Simulation summary

At the RPBE ΔSCF on r2SCAN+rVV10 geometries level, a Cl atom (in Cl2Ti; bonded to Ti, and to Ti of the surface; one of 2 alike) of the adsorbed product of the step TiCl3* → TiCl2* + Cl* (earlier: TiCl4 dissociates at its bond to Cl) on bare, unpassivated (100) TiN (coverage 0.86 per nm²) (remark: its lab check passed, but had no case like this; the product may have lower forms) shows a core-level Cl 2p3/2 binding energy (from the Fermi level, calibrated to one measured line) of 199.37 eV. According to transition-state theory on r2SCAN+rVV10, one adsorbed tungsten atom at a step with a triangular microfacet (B type) on the (0001) surface of rhenium (remark: this method missed its lab check on barriers) has a rate per path of hopping along the step's foot (25 °C) of 26000 s⁻¹, a rate per path of hopping along the step's foot (100 °C) of 1e+06 s⁻¹, a rate per path of hopping along the step's foot (250 °C) of 6.3e+07 s⁻¹ and a rate per path of hopping along the step's foot (400 °C) of 6.3e+08 s⁻¹. At the DFT-r2SCAN level, Mg substituting for Si (MgSi) in 3C-SiC [F-43m, cubic] (net spin 3 μB at charge +1 and 2 μB at charge 0) (remark: such barriers missed their lab check, and real ones can be far lower) shows a Marcus capture barrier (electron capture at charge +1) of 2.06 eV, a classical capture barrier from the configuration-coordinate curves (hole capture at charge 0) of 0.00 eV and a Marcus capture barrier (hole capture at charge 0) of 0.00 eV. At the transition-state theory on HSE06-D3(BJ)//r2SCAN+rVV10 with a CCSD(T) cluster correction level, the reaction Si-H* + AlCl3 → Si-Cl* + AlHCl2 (ligand's swap with surface hydrogen) on H-saturated Si(100)-2×1 (two H per dimer, one on each Si) (1.18 nm² cell) (remark: not checked against measurements; the products lie above the transition state) shows a log10 of the rate constant of crossing the barrier in s⁻¹ (from the adsorbed state, 300 °C) of 4.0 and a log10 of the rate constant of crossing the barrier in s⁻¹ (from the adsorbed state, 400 °C) of 5.2. According to r2SCAN molecular dynamics, the recoil ejection of GeF2 from the surface of germanium (100) (clean p(2×2) asymmetric-dimer starting surface, HF uptake 6.3 nm⁻²) (kick along the outward normal to the group GeF2 as a whole, which has 2 Ge-Ge bonds to the surface and whose Ge lies 3.38 Å below the highest atom, 1.28 nm² cell at 0 K, one trajectory after a recoil of 3.928 eV) has a gain in potential energy (at 391.3 fs) of 2.82 eV, a gain in potential energy (at 470.8 fs) of 2.84 eV and a gain in potential energy (at 557.8 fs) of 2.90 eV. According to DFT-r2SCAN, the Na–Li complex (Na$_\text{Zn}$–Li$_\text{i}$) in wurtzite ZnO (charge 0) (remark: such values missed their lab check, which had only other elements) has an initial-state Zn 2p binding-energy shift from the perfect crystal (mean over 4 atoms 2.8 Å from the defect's centre) of 0.27 eV, an initial-state Zn 2p binding-energy shift from the perfect crystal (one atom 3.7 Å from the defect's centre) of 0.37 eV and an initial-state Zn 2p binding-energy shift from the perfect crystal (one atom 4.2 Å from the defect's centre) of -0.14 eV. At the PBE0-D3(BJ)/SMD//B3LYP-D4 level, Ge–H bond cleavage in GeH$_{3}$-H by NH$_{2}$O⁻ in aqueous solution (3 further explicit waters, etchant at 1 mol/L, direct path with no adduct) (remark: this method missed its lab check; a lower path may exist; ωB97M-V's barriers for Ge and SiGe are far above those from measured etch rates) shows a Gibbs energy barrier at 25 °C (largest rise from the reactants or any minimum reached first) of 123.4 kJ/mol and a log10 of the Eyring rate per bond in s⁻¹ (25 °C, 1 mol/L of etchant) of -8.8. According to r2SCAN with HSE06 band edges, Nb substituting for Zn (NbZn) in zinc blende ZnSe [F-43m, cubic] (remark: less sure for a partly filled d or f shell; the host's gap may be too narrow) has a transition level above valence band (+2/+1) of 0.49 eV, a transition level below conduction band (+2/+1) of 1.93 eV, a transition level above valence band (+1/0) of 2.23 eV and a transition level below conduction band (+1/0) of 0.19 eV. At the DFT-HSE06 level, interstitial H near the interface of Al2O3 on 4H-SiC(0001) (5.1 Å into the 4H-SiC from interface 2, the C face, (000-1), of 4H-SiC against Al2O3, bonded to 1 C + 1 Si at charge +1, bonded to 3 Si at charge -1) (remark: one site in one model; a metastable level; this method missed its lab check) shows a transition level above valence band of 4H-SiC (+1/0) of 2.30 eV, a transition level below conduction band of 4H-SiC (+1/0) of 0.83 eV, a transition level above valence band of amorphous Al2O3 (+1/0) of 4.86 eV, a transition level below conduction band of amorphous Al2O3 (+1/0) of 0.58 eV, a transition level above valence band of 4H-SiC (0/-1) of 1.24 eV and a transition level below conduction band of 4H-SiC (0/-1) of 1.89 eV. At the DFT-HSE06 level, the Ca–Si complex (CaAl–SiAl) in sapphire (Al$_{2}$O$_{3}$) (charge +1, spin 1/2, about C1 symmetry, nucleus: Al with 6 O at 1.85 to 1.99 Å, 1.87 Å from the atom with the most spin) shows a quadrupole coupling eQVzz/h of ²⁷Al of -1.34 MHz, a field-gradient asymmetry η of 0.70, a net spin on the atom (in its Voronoi cell) of -0.004 electrons, a net s spin on the atom (in its PAW sphere) of -0.001 electrons, a net p spin on the atom (in its PAW sphere) of -0.003 electrons and a net d spin on the atom (in its PAW sphere) of -0.001 electrons. At the r2SCAN+rVV10 level, the ligand transfer F* + BCl3 → Cl* + BFCl2, which hands Cl to a top Ga atom (originally bonded to 5 F; already with 2 Cl in place of as many F) on GaF$_{3}$(01-12), fivefold site (2.01 nm² cell) (remark: other bonds change too) shows a Bader charge of the reacting Ga atom at the transition state of 2.01 e, a Bader charge of the reacting F atom at the transition state of -0.82 e, a Bader charge of the reacting B atom at the transition state of 2.17 e and a Bader charge of the reacting Cl atom at the transition state of -0.63 e. At the DFT-r2SCAN level, a Zn atom (bonded to 5 O; 3.39 Å from the defect) at an O vacancy (charge +2; the missing O was bonded to 4 Zn; nearest metals Zn at 2.3 Å, Zn at 2.4 Å, Zn at 2.4 Å, Zn at 3.3 Å and Zn at 3.4 Å) in amorphous InGaZnO4 (remark: such values missed their lab check; a learned potential made the glass; the sign means little, as η is near 1) shows a quadrupole coupling C_Q of ⁶⁷Zn of -13.5 MHz and a field-gradient asymmetry η of 0.91. At the rev-vdW-DF2 level, Cu(CF3C(O)CC(CF3)O) adsorbed on Al/Cu-terminated η2-CuAl(001) (axes b < c < a) shows a shortest bond from adsorbate Cu to surface Al of 2.41 Å, a shortest bond from adsorbate Cu to surface Cu of 2.53 Å, a shortest bond from adsorbate O to surface Al of 1.84 Å, a shortest bond from adsorbate C to surface Al of 2.11 Å, a longest O-C bond length within the adsorbate of 1.34 Å and a longest C-C bond length within the adsorbate of 1.53 Å. According to transition-state theory with Eckart tunneling on ωB97M-V//ωB97X-D3(BJ), the gas-phase formation of IrH$_{2}$F$_{4}$ and AlH$_{2}$F from IrHF$_{5}$ and AlH$_{3}$ via ligand exchange (remark: not checked against measurements; in ωB97M-V at 300 °C it's limited by collisions, so only an upper bound; needs a change of spin, so may be far slower; overstated, as the saddle lies below the reactants; a path in another spin may be far faster; strong spin-orbit coupling is left out) has a log10 of the rate constant in cm³ molecule⁻¹ s⁻¹ (100 °C, quartet path, high-pressure limit) of -9.4, a log10 of the rate constant in cm³ molecule⁻¹ s⁻¹ (200 °C, quartet path, high-pressure limit) of -9.3, a log10 of the rate constant in cm³ molecule⁻¹ s⁻¹ (300 °C, quartet path, high-pressure limit) of -9.3 and a log10 of the rate constant in cm³ molecule⁻¹ s⁻¹ (400 °C, quartet path, high-pressure limit) of -9.2. According to HSE06 on r2SCAN geometries, MgZnO$_{2}$(Pmc21):W_Zn 6.25%, 1.3×10²¹ cm⁻³ (ordered alloy, periodic array of neutral dopants, at the undoped r2SCAN lattice, site symmetry 1, no spin-orbit coupling) (remark: not checked against measurements; another form is close in energy, and other methods may prefer it) has a mean energy of the second-lowest minority-spin W d level in the conduction band (above the valence band edge) of 6.93 eV, a bottom of the second-lowest minority-spin W d level in the conduction band (above the valence band edge) of 6.79 eV, a top of the second-lowest minority-spin W d level in the conduction band (above the valence band edge) of 7.13 eV, a filling of the second-lowest minority-spin W d level in the conduction band of 0.0 % and a share on W of the second-lowest minority-spin W d level in the conduction band of 37 %. At the r2SCAN+rVV10//rev-vdW-DF2 level, Ni(CO)$_{4}$* on Al-terminated NiAl(100) (remark: the same calculation in rev-vdW-DF2 missed its lab check on binding energies; some starts fell apart, so it may be short-lived) shows a harmonic free energy of adsorption at 10 Pa (200 °C) of -1.01 eV, a harmonic free energy of adsorption at 10 Pa (300 °C) of -0.71 eV and a harmonic free energy of adsorption at 10 Pa (400 °C) of -0.41 eV. At the rev-vdW-DF2 level, CH3NC(CH3)NCH2 adsorbed on Ru(10-15) precovered with 3.0 O per nm² (1.35 nm² cell) (remark: this method missed its lab check on clean surfaces) shows an adsorption energy (negative if bound) of -3.39 eV and a change in adsorption energy from the clean surface (positive if weaker) of 0.35 eV. At the DFT-r2SCAN level, Bi substituting for Ga (BiGa) in zinc blende GaP [F-43m, cubic] shows a distance from the Bi atom to its nearest neighbour, P (charge 0) of 2.66 Å and a displacement of the Bi atom from the lattice site (charge 0) of 0.32 Å. According to B3LYP-D4/C-PCM with no outer waters, [CuI$_{2}$(H$_{2}$O)$_{3}$](aq) (square pyramidal, doublet) has a highest harmonic wavenumber of 3832 cm-1. According to optB88-vdW//rev-vdW-DF2, the cyclo[CH(SiI)CHCHCHCH]* → cyclo[CH(Si)CHCHCHCH]* + I* step on C54-TiSi$_{2}$(131) (Si/Ti termination, axes a < b < c) (remark: not checked against measurements) has a reaction energy (each species adsorbed separately) of -0.88 eV. According to r2SCAN + T-matrix and Boltzmann transport, an interstitial C atom (C$_\text{i}$) in bixbyite In$_{2}$O$_{3}$ [Ia-3, cubic] (charge +4, no free-carrier scattering, 1e20 defects/cm³) (remark: this method missed its lab check on dopants that give free carriers; the defect's scattering is probably a little low) has a lattice thermal conductivity at 300 K (with only the defect's force-constant change, as if it had no mass) of 8.74 W/(m K). According to r2SCAN+rVV10, one H2 molecule in non-crystalline CaMgSi$_{2}$O$_{6}$ (at one cell's lowest site, centred 2.56 Å from the nearest atom of the undisturbed glass, closest contact H to O 2.37 Å, at rest) (remark: a learned potential made the glass) has a harmonic wavenumber of the guest with the glass held still (highest mode) of 4320 cm-1, a harmonic wavenumber of the guest with the glass held still (2nd highest mode) of 610 cm-1, a harmonic wavenumber of the guest with the glass held still (3rd highest mode) of 490 cm-1, a harmonic wavenumber of the guest with the glass held still (4th highest mode) of 430 cm-1, a harmonic wavenumber of the guest with the glass held still (5th highest mode) of 380 cm-1 and a harmonic wavenumber of the guest with the glass held still (6th highest mode) of 280 cm-1. At the r2SCAN+rVV10//rev-vdW-DF2 level, H transfer to the surface (SiH$_{4}$* → SiH$_{3}$* + H*) on the Si-terminated (112) slab of tetragonal MoSi$_{2}$ with a preadsorbed I layer of 6.5 atoms nm⁻² (1.24 nm² cell) (remark: the same calculation in rev-vdW-DF2 missed its lab check on clean surfaces' barriers; the surface itself rearranges; the layer has a lower arrangement that the search missed) shows an activation barrier from the adsorbed reactant of 1.18 eV. At the DFT (LDA) level, perovskite SrTiO3 with 6 Ba for Sr and 6 Hf for Ti in 8 formula units (one quasi-random cell, stress-free, space group Cm, pseudocubic axes a ≤ b ≤ c) (remark: not checked against measurements) shows a lattice constant a of 4.059 Å, a lattice constant b of 4.059 Å, a lattice constant c of 4.075 Å, a volume per formula unit of 67.15 Å³, a mean bond angle at the anions that join octahedra of 169.0 degrees and a largest deviation of a cell angle from 90° of 0.1 degrees.